PET-OMat-S (machine-learned potential) predicts that the (10-10) surface of wurtzite ZnS [P63mc] (13.1 Å film) has a surface energy γ of 0.38 J/m2.
PET-OMat-S (machine-learned potential) predicts that the (110) face of orthorhombic tridymite (SiO$_2$) [No. 20] (13.0 Å film) has a surface energy γ of 1.76 J/m2. Measurements on SiO2 (amorphous) find a mean surface energy of 0.259 J/m² (296 K, surface enthalpy, dried precipitated silica gel, heat of solution calorimetry).